tetragonal NbTaK2O6 (P4mm) was studied in optB88-vdW, where its hole conductivity effective mass (directional harmonic mean) equals 1.496 m₀.